Computed values

With PBEsol on HSE06 geometries, we obtain for the gallium-boron pair (GaAs–BGa) in zincblende GaAs (charge -1, spin 1/2, about Cs symmetry, nucleus: As with 4 Ga at 2.45 to 2.46 Å, 4.1 Å from the atom with the most spin, mean of 2 alike) (remark: rough, as it's sensitive to the k-mesh) a ⁷⁵As nuclear quadrupole coupling constant of -13.9 MHz.